* Ta2NbC3 (space group Immm), neutral C vacancy: r²SCAN change in total cell magnetization due to one vacancy 0.00 Bohr magnetons
* ordered Mg0.75Zn0.25S (space group P3m1, trigonal), neutral Zn vacancy (V_Zn): r²SCAN change in total cell magnetization due to one vacancy 0.00 Bohr magnetons
* Y5Sb3 (space group P6_3/mcm, hexagonal), neutral Y vacancy (V_Y): GGA-PBEsol change in total cell magnetization due to one vacancy 0.00 Bohr magnetons
* MgMnTe2 (space group R3m), neutral Te vacancy: r2SCAN+rVV10 change in total cell magnetization due to one vacancy 0.00 Bohr magnetons